DFT results

Calculations on RbNaSiO3 in P2_1, #4 with r²SCAN+rVV10 yield an E_f of -2.6 eV per atom.
Calculations on Pd2Pb3 in P63/mmc with DFT (r2SCAN) yield an E_f of -0.2 eV per atom.
With r²SCAN+rVV10, we obtain for Cs2NbOCl5 in I4mm, #107 an E_f of -2.2 eV per atom.
With DFT (r2SCAN), we obtain for BaPr2S4 in P2/m, #10 an E_f of -2.3 eV per atom.
With DFT (r2SCAN), we obtain for LuAlGeO5 in Pbam, #55 an E_f of -3.0 eV per atom.
Calculations on Sr3AsN in P63/mmc with hybrid DFT (HSE06) yield an E_f of -0.9 eV per atom.
With DFT-PBEsol, we obtain for LuAcS3 in Pnma an E_f of -2.2 eV per atom.
With DFT (r2SCAN), we obtain for TbRhO3 in Pnma, #62 an E_f of -2.5 eV per atom.
With DFT (r2SCAN), we obtain for TlLaSe4 in P4/nbm, #125 an E_f of -1.1 eV per atom.
Calculations on CdSbSe2I in C2/m, #12 with DFT (r2SCAN) yield an E_f of -0.5 eV per atom.
With DFT (r2SCAN), we obtain for YAu3 in Pmmn, #59 an E_f of -0.8 eV per atom.
Calculations on Rb2KScCl6 in Fm-3m, #225 with r²SCAN+rVV10 yield an E_f of -2.4 eV per atom.
With DFT (r2SCAN), we obtain for ScTiH3 in R3m, #160 an E_f of -0.6 eV per atom.
Calculations on Sc8B2C3 in R-3m with DFT (r2SCAN) yield an E_f of -0.6 eV per atom.
In experiments on AuBr (phase not stated), the formation enthalpy is -14.2 kJ/mol (298 K). With vdW-DF-cx, we obtain for AuBr in Cmme, #67 an E_f of 0.0 eV per atom.
With DFT (r2SCAN), we obtain for LaAuPb5 in P4/mmm an E_f of -0.3 eV per atom.
With DFT (r2SCAN), we obtain for RbLaAu2Hg2 in P-3m1, #164 an E_f of -0.5 eV per atom.
Calculations on Ca3La(BO3)3 in Amm2, #38 with DFT-PBEsol yield an E_f of -3.0 eV per atom.
Experimentally, NaN3 (R-3m) has a formation enthalpy of 21.25 kJ/mol, or 0.05507 eV/atom (298 K). With DFT (r2SCAN), we obtain for NaN3 in I-4m2 an E_f of -0.1 eV per atom.
With DFT (r2SCAN), we obtain for Ti2Be2AlGe in P-6m2 an E_f of -0.4 eV per atom.
Calculations on I-Cu2WS4 in I-42m, #121 with r²SCAN+D4 yield an E_f of -0.5 eV per atom.
With DFT (r2SCAN), we obtain for LaTh2NiSi in Amm2, #38 an E_f of -0.4 eV per atom.
With r²SCAN+rVV10, we obtain for InSb2S4Cl in P2_1/m, #11 an E_f of -0.6 eV per atom.
Calculations on BaSrTi2O6 in R3m, #160 with r²SCAN+rVV10 yield an E_f of -3.5 eV per atom.